clean (100)-oriented TiN surface, H2O adsorbed on a full inhibitor layer of butanethiol (bound by BuSH → C4H9S* + ½ H2; 5.6 per nm²), A = 1.78 nm² per cell by rev-vdW-DF2//r²SCAN+rVV10 (remark: r2SCAN+rVV10 missed its lab check on layers' densities and losses; includes a rearrangement of the surface) -> molecular adsorption energy (negative if bound) -0.60 eV
amorphous Al2O3 with 7.2 OH/nm², MoCl5 adsorbed on a full inhibitor layer of methanesulfonic acid (bound by MeSO3H + OH* → CH3SO3* + H2O; 3.6 per nm²), A = 1.11 nm² per cell by rev-vdW-DF2//r²SCAN+rVV10 (remark: not checked against measurements; one patch of a glass that a learned potential made; the slab has a lower form) -> molecular adsorption energy (negative if bound) -0.86 eV
amorphous HfO2 with 6.7 OH/nm², HfCl4 adsorbed on a full inhibitor layer of hexanethiol (bound by HexSH + OH* → C6H13S* + H2O; 4.2 per nm²), less one molecule per cell,, A = 1.19 nm² per cell by rev-vdW-DF2//r²SCAN+rVV10 (remark: not checked against measurements; includes a rearrangement of the surface; one patch of a glass that a learned potential made) -> molecular adsorption energy (negative if bound) -1.48 eV
amorphous SiO2 with 4.1 OH per nm², tricarbonyl(1,3-cyclohexadiene)ruthenium adsorbed on a full inhibitor layer of trimethoxy(propyl)silane (bound by Si(nPr)(OMe)3 + H* → SiC5H13O2* + CH4O; 2.8 per nm²), less one molecule per cell,, 1.45 nm² cell by r²SCAN+rVV10 (remark: not checked against measurements; one patch of a glass that a learned potential made; the slab has a lower form) -> molecular adsorption energy (negative if bound) -0.71 eV